## LaMnTeO6 (space group No. 15)
r2SCAN+U results
hole mass (at 31° from [10−1]): 1.9 m_e
hole mass (at 5° from [101]): 5.6 m_e
hole mass (along b): 11 m_e

## Sr6Te3Se2S (space group No. 12)
r2SCAN+rVV10 results
volume: 33.0 Å³/atom

## YNiGe2 (space group No. 71)
r2SCAN results
states at the Fermi level: 0.36 per eV per atom

## La2SI2 (space group No. 166)
r2SCAN+rVV10 results
reflectance (450 nm): 14 %
reflectance (550 nm): 24 %
reflectance (633 nm): 23 %
reflectance (650 nm): 23 %